Simulation summary

mBEEF gives Na5InO4 in P2/m (remark: doubtful) a hole mass (harmonic mean over directions) of 3.737 m_e.
revPBE0 gives P in Amm2 (+1% biaxial strain in the (001) plane) a calculated smallest direct gap of 2.582 eV. Experiment gives unstrained P (black phosphorus, Cmce) a band gap of 0.3 eV (direct).
PBEsol predicts that Zr4GaGeC2 in P-6m2 (on the lattice of Zr4GaSnC2) has a phonon-limited resistivity at 300 K of 40.5 μΩ cm.
HSE06 predicts that ZnSc4As4S in R3m has a calculated band gap of 2.04 eV.